Calculated properties

| Crystal | Symmetry | System | Method | Remark | Result |
|---|---|---|---|---|---|
| VSe5 | - | substitutional Mo on the vanadium site (Mo_V) in a sheet, 1 of 6 replaced | TM | doubtful | density of states within about 0.4 eV of the Fermi level 0.274 states/eV per atom |
| tetragonal Mg4GaSn3 | #123 | neutral Ga-on-Mg antisite defect (Ga_Mg) (13-fold site), 32 atoms per supercell, pure elements as reference | HSE06 hybrid DFT | doubtful: it includes the strain energy of another functional's geometry | defect formation energy 0.42 eV |
| Mg2AuAg | Fm-3m | (110) surface, 9.2 Å film | DFT (PBEsol) | - | work function 4.06 eV |
| Cu2CdSnS2Se2 | Fmm2 | - | PBEsol+D3(BJ) | - | theoretical gap between filled and empty levels 0.029 eV |
| tetragonal Fe4CoPdNi2 | #107 | - | PET-OMat-S (machine-learned potential) | - | lowest optical phonon at the zone centre (negative if imaginary) 122.3 cm⁻¹ |
| SrRhIrGe2 | I-4m2 | neutral Ge-on-Rh antisite, 25-atom cell | mBEEF | - | density of states within about 0.4 eV of the Fermi level 0.356 states/eV per atom |
| tetragonal SrMgGaGe2 | #119 | (100) facet, thickness t = 8.6 Å | HSE06 hybrid DFT | - | theoretical band gap 0.00 eV |
| monoclinic Y8P3S4 | #12 | neutral P vacancy (V_P) (site 1 of 2), 30 atoms per supercell, pure elements as reference | BEEF-vdW | doubtful: it includes the strain energy of another functional's geometry | defect formation energy 3.86 eV |
| trigonal Cd3Hg2Zn3S8 | #156 | - | r2SCAN meta-GGA | - | theoretical widest gap near the Fermi level 0.992 eV; theoretical gap between filled and empty levels 0.992 eV |
| RuCo2CuAl4 | P4/mmm | - | vdW-DF-cx | - | density of states within about 0.4 eV of the Fermi level 0.367 states/eV per atom |
| PdPt3Au2Zn2 | I4mm | - | HSE03+SOC | doubtful: it includes the strain energy of another functional's geometry | energy of mixing from Pd2AuZn and Pt2AuZn in the P4/mmm structure 2.271 meV/atom |
| LuTeH | P-6m2 | (11-20) surface, 3.9 Å film | HISS | - | electron affinity 4.62 eV |
| monoclinic Ge2Sb4STe7 | #8 | neutral H interstitial (H_i), 42 atoms per supercell, pure elements as reference | rVV10 | - | defect formation energy 0.66 eV |
| tetragonal Ti2IrCo2PtAl2 | #115 | neutral Ti-on-Al antisite defect (Ti_Al), 32 atoms per supercell, pure elements as reference | r2SCAN meta-GGA | doubtful | defect formation energy 0.89 eV |
| orthorhombic TiWB2 | #26 | (010) facet, thickness t = 4.5 Å | HISS | - | theoretical band gap 0.00 eV |
| rhombohedral LaYAsSb | #160 | neutral Y-on-La antisite defect (Y_La), supercell size: 28 atoms | r2SCAN meta-GGA | - | density of states within about 0.4 eV of the Fermi level 0.115 states/eV per atom |
| orthorhombic IrGe4 | #68 | - | r2SCAN meta-GGA | - | energy of formation -0.02 eV/atom |
| tetragonal K2SCl4Br2 | #87 | (101) facet, thickness t = 11.3 Å | MS1 | - | electron affinity 3.99 eV |
| orthorhombic ZrIrP | #62 | substitutional S on the P site (S_P), 1 of 8 replaced | HSE06 hybrid DFT | - | density of states within about 0.4 eV of the Fermi level 0.204 states/eV per atom |
| Ca2Mg2Cu | - | thin (11-20)-oriented layer, around 8 Å in thickness, indices relative to the ordered structure's axes, outermost Ca exchanged for Ba | AM05 | doubtful | density of states within about 0.2 eV of the Fermi level 0.771 states/eV per atom |
| Mg3PtAu2 | P4/mmm | (110) surface, 9.0 Å film | DFT (PBEsol) | - | theoretical band gap 0.00 eV |
| monoclinic La3Co2Sn7 | #10 | neutral O interstitial (O_i), 24 atoms per supercell, pure elements as reference | HSE06 hybrid DFT | doubtful: it includes the strain energy of another functional's geometry | defect formation energy -3.25 eV |
| FrAsH | C2/m | (010) surface, 11.5 Å film | PET-MAD-S 1.6 (machine-learned potential) | - | surface energy 0.34 J/m2 |
| monoclinic Ba2SrCaO4 | #10 | neutral Ba vacancy (V_Ba) (site 1 of 2), 32 atoms per supercell, pure elements as reference | DFT (PBEsol) | - | defect formation energy 6.12 eV |
| monoclinic GeSi5 | #13 | (001) facet, 16.4 Å thick hydrogen-passivated film | sX-LDA | doubtful: the cell's symmetry or starting geometry may have kept it from a lower structure | theoretical smallest direct gap 1.084 eV |
| tetragonal Ba3LaAg4 | #123 | (110) facet, thickness t = 11.1 Å | r2SCAN meta-GGA | doubtful | density of states within about 0.2 eV of the Fermi level 0.978 states/eV per atom |
| rhombohedral InSbTe2 | #160 | - | r2SCAN meta-GGA | without LO-TO splitting | top optical phonon 149 cm-1 |
| Sr4RhAg | - | (010) film, about 14 Å thick (on the ordered crystal's own axes), with Ba for the outermost Sr | vdW-DF-C09 | - | work function 0.98 eV |
| orthorhombic Mg2Ir2LiZn3 | #21 | - | PET-OMAD-S (machine-learned potential) | - | shear modulus (Hill average) 46.42 GPa; Young's modulus (Hill average) 123.4 GPa; highest zone-centre vibration of the computed cell 444.7 cm⁻¹; Poisson's ratio (Hill average) 0.329; longitudinal speed of sound in a polycrystal 4.421 km/s; transverse speed of sound in a polycrystal 2.232 km/s |
| hexagonal MgMoN2 | #194 | substitutional Au on the Mo site (Au_Mo), 1 of 8 replaced | DFT-LDA | doubtful: it includes the strain energy of another functional's geometry | substitution energy 9.34 eV |
| rhombohedral CaCuZnAl | #160 | neutral Ca vacancy (V_Ca), 32 atoms per supercell, pure elements as reference | DFT-LDA | doubtful: it includes the strain energy of another functional's geometry | defect formation energy 3.12 eV |
| tetragonal Nb2Rh | #140 | (100) facet, thickness t = 9.3 Å | r2SCAN meta-GGA | - | mean distance to the nearest neighbour 2.620 Å; distance between the film's outermost nuclei 7.529 Å; shortest distance between two atoms 2.566 Å |